Computed values

PET-MAD-S 1.6 (machine-learned potential) run on In₂GaAl₂N₅ [I4̄m2] finished: compression modulus = 174 GPa
DFT (r2SCAN) run on CuSi2P3 [Imm2], -2% biaxial strain in the (100) plane (remark: without LO-TO splitting) finished: highest Γ-point phonon frequency = 548 cm^-1